Calculated properties

We ran DFT-HSE06 on manganese disilicide (P4/mmm, tetragonal) and found that its frequency of the lowest Γ-point optical mode (negative values denote imaginary frequencies) is 214.1 cm⁻¹.
When MnCoPtAl (F-43m) is calculated with WC, the magnetic moment per atom is 1.25 Bohr magnetons per atom.
When Hf$_{2}$B$_{3}$C (Imm2, orthorhombic) is calculated with DFT-r2SCAN, the crystal density is 11.58 g cm⁻³, the ⟨d$_{NN}$⟩ is 1.980 Å, the a-axis length is 3.045 Å, the lattice parameter b is 7.181 Å, the cell parameter along the c axis is 5.268 Å and the average of the 12 shortest interatomic distances from the Hf site is 2.512 Å.
We ran revPBE0 on LiTiRhGe (F-43m) and found that its calculated E$_{gap}$ is 2.60 eV.
We ran DFT-PBEsol on MgDyAlPb2 (P3m1) and found that its average volume per atom is 27.1 Å³ per atom.
We ran DFT (LDA) on Ru$_{2}$GaAl (Fm$\bar{3}$m, cubic) (remark: without LO-TO splitting) and found that its highest-frequency Γ mode without LO–TO splitting is 328 cm⁻¹.
When AgCuCdGeS$_{4}$ (I$\bar{4}$, tetragonal) is calculated with DFT-r2SCAN (remark: without LO-TO splitting), the highest-frequency Γ mode without LO–TO splitting is 367 cm⁻¹.
When lithium hexafluorohafnate (P$\bar{3}$1m, trigonal) is calculated with QSGW, the calculated smallest valence-to-conduction band gap at the same k-point is 13.92 eV.